At the PBEsol level, the band of the rock of CH3 bonded to Si (mixed with the antisymmetric Si-C stretch of CH3 bonded to Si; the 3rd highest in wavenumber of 3 such; 2 modes per cell) at the reacting site before the step O-SiMe3* + Si2Cl6 → O-Si(SiCl3)Cl2* + SiMe3Cl (earlier: SiMe3(NMe2) binds at O-H and loses NMe2 as HNMe2; SiCl3 = trichlorosilyl) on α-cristobalite SiO2(101) with 4.9 single silanols per nm² (1.6 nm² cell) (remark: not checked against measurements; less sure, as it couples to atoms that were held; rough, from few k-points) shows an infrared intensity (per cell, summed over both in-plane directions) of 25 km/mol. According to r²SCAN+rVV10, the band of the bend of OH bonded to two Hf (the 4th highest in wavenumber of 4 such; one mode per cell) at the reacting site after the step O-H* + SiCl4 → O-SiCl3* + HCl on hydroxylated monoclinic HfO2(-111), with 2.3 terminal OH and 2.3 bridging OH per nm² (1.3 nm² cell) (remark: not checked against measurements; the product may have lower forms) has an infrared intensity (per cell, field normal to the surface) of 11 km/mol.